B2H6 adsorbed on hydroxylated monoclinic ZrO2(-111), with 4.5 bridging OH per nm², coverage 0.75 per nm², reacted: 1 of its B on 1 O, 1 of its H on 1 Zr, 1 of its B on 1 Zr, rearranged, and in the adsorbate 1 B-H bond opened, and in the surface 1 Zr-O bond opened and 1 Zr-O bond formed / r2SCAN+rVV10 (remark: not checked against measurements; other products may be lower) / reactive adsorption energy from the gas (negative if exothermic) -1.25 eV
AlMe3 adsorbed on the bare (111) surface of Cu2O, coverage 0.81 per nm², reacted: split into AlCH3 (on O), CH3 (on O) and CuCH3O (with CuO from the surface, unbound), 2 Al-C bonds opened / r2SCAN+rVV10 (remark: not checked against measurements; counts from the monomer, though the vapour can be largely dimers; other products may be lower) / reactive adsorption energy from the gas (negative if exothermic) -4.03 eV